Simulation summary

Task: estimate the PBEsol result for spinel zinc indate.
Answer: mean electron effective mass 0.18 electron masses